{"formula": "Bi₂TiO₅", "sg": "Cmc2₁", "xc": "DFT-r2SCAN", "powder SHG coefficient [pm/V]": 2.77, "d_max for E(2ω) ∥ E(ω) [pm/V]": 3.27, "Miller coefficient [pm/V]": 0.041}
{"formula": "lead polonide (PbPo)", "sg": "Fm3̄m", "xc": "r2SCAN+rVV10", "high-frequency edge of the phonon DOS [1/cm]": 99, "highest LO phonon frequency at Γ [1/cm]": 93, "average phonon frequency [1/cm]": 57, "Debye characteristic temperature from the first moment of the phonon spectrum [K]": 110, "widest phononic band gap [1/cm]": 0, "zero-point energy correction [meV atom⁻¹]": 10.7}
{"formula": "Pt₂SnSi₂", "sg": "P6₃/mmc", "xc": "PBEsol + SOC", "EPC constant λ": 0.36, "relative contribution of the three lowest phonon branches to λ [%]": 27, "Tc [K]": 0.00, "anisotropic superconducting transition temperature [K]": 0.12, "Sommerfeld constant γ including the electron-phonon factor (1 + λ) [mJ/(K² mol of formula units)]": 4.5, "spin-summed density of states at the Fermi energy [per eV per atom]": 0.28}
{"formula": "Sr₂GeS₈O₂₈", "sg": "P2₁/c", "xc": "DFT-HSE06", "electronic contribution to the dielectric constant": 2.29, "refractive index (RI)": 1.51, "refractive index anisotropy (Δn)": 0.018, "reflectance in the transparent region below the gap": 0.042, "αe [Å³ per formula unit]": 40.4}